Q: What does B3LYP-D4/C-PCM with no outer waters give for [TiF(OH)(H2O)4]2+ in water (singlet with an octahedral ligand arrangement)?
A: The titanium–fluorine bond length is 1.780 angstrom, the Ti–O(hydroxide) bond distance is 1.745 angstrom, the shortest titanium–water bond length is 2.038 angstrom and the longest Ti–OH2 bond length is 2.126 angstrom.